{"formula": "Ti3ZrS4O4", "sg": "Cm", "xc": "r2SCAN", "remark": "doubtful: it includes the strain energy of another functional's geometry", "mixing enthalpy with respect to Cm ZrTi3O8 and Cm ZrTi3S8 [meV/atom]": 76.69}